Formula; Space group; Case; Theory; Remark; Result
Pu2O2Te; P-3m1; -; PBEsol+U+SOC; -; total magnetic moment per atom 1.86 μB per atom
Sc-Pd compound ScPd2; Fd-3m; -; PBEsol; -; wavenumber of the lowest-lying optical phonon at the Brillouin zone centre (negative if imaginary) -67.45 cm-1
PdTe5; C2/m; +2% biaxial strain in the (001) plane, other dimensions held; r²SCAN; -; "electronic DOS in a window of about ±0.2 eV centered on the Fermi energy 0.121 states/eV per atom; E(ε) − E(0) 5.091 meV/atom; mean in-plane stress σ_∥ (positive = tensile) 1.357 GPa"
Ta2CrGe3C6; P3m1; -; MACE-MPA-0 (machine-learned potential); without LO-TO splitting; top zone-centre optical mode 638 cm-1
W-Cu-Ru compound WCuRu3; Cm; -; PBEsol; -; average volume per atom 13.5 Å^3/atom
Ti4GaC2S; P-6m2; -; HSEsol; -; average volume per atom 12.6 Å^3/atom
Sr-Hg-In-Ga compound Sr2Hg2InGa5; C2; -; PBEsol; -; bulk modulus B 51 GPa
Ba-Zn-Bi compound BaZn2Bi2; P-3m1; -; PET-OMAD-S (machine-learned potential); -; ΔH_f -0.33 eV/atom
titanium niobium selenide (Ti3NbSe8); P-3m1; -; rev-vdW-DF2; -; "crystallographic density D_x 5.600 g/cm³; nearest-neighbor distance averaged over all atoms 2.568 Å; length of lattice vector a 3.508 Å; c-axis length 24.17 Å; ⟨d⟩ from the Nb site to its 6 NNs 2.616 Å"
Fe2TeSeS2; Pm; -; PET-OMat-S (machine-learned potential); -; average volume per atom 16.7 Å^3/atom
CS14; R-3m; under 1.5 GPa; HSE06+D3(BJ); -; wavenumber of the lowest-lying optical phonon at the Brillouin zone centre (negative if imaginary) 37.37 cm-1
TlAsP2S6; P21; -; HSE06; -; ΔH_f -0.29 eV/atom